DFT results

interstitial molecular O2 in amorphous indium zinc oxide (In:Zn = 1:1), Fermi level at the conduction band minimum, against O2 gas by HSE06 (relaxed in HSE06) (remark: a learned potential made the glass; not checked against measurements, and a related check on crystals missed; without dispersion) -> formation energy SD over void-adjacent sites (net charge 0) 0.36 eV
H2O/2OH defect from one additional water molecule in amorphous In-Ga-Zn-O (cation composition 2:1:2), Fermi level at the conduction band minimum, against water vapour by HISS (remark: a learned potential made the glass; not checked against measurements, and a related check on crystals missed; without dispersion) -> standard deviation of the hydroxyl-pair formation energy over sites neighbouring voids, charge 0 0.36 eV